Calculations on a surface N atom (bonded to H and 2 Si; 0.3 Å below the adsorbate-free surface's top heavy atom) beside reacted C2H6 (split into C2H5 (on Si) and H (on N)) on clean β-Si$_3$N$_4$(0001) surface (surface concentration Γ = 0.67 nm⁻²) with r²SCAN+rVV10 (remark: the surface is metastable, as it has a lower form; other products may be lower) yield a bond length d(N-H) of 1.02 Å, a shortest N–Si bond length of 1.67 Å and a largest bond length d(N–Si) of 1.76 Å.

With r²SCAN+rVV10, we obtain for an N atom (bonded to H and 2 Si, and to Ga of the surface) of intact adsorbed SiMe3(NHSiMe3) on bare GaAs(110) (coverage 0.74 per nm²) a bond length d(N-H) of 1.03 Å, a bond length d(N-Si) of 1.83 Å, an adsorbate–substrate bond distance d(N–Ga) of 2.24 Å and a z coordinate relative to the highest non-hydrogen atom of the slab without adsorbate of 1.6 Å.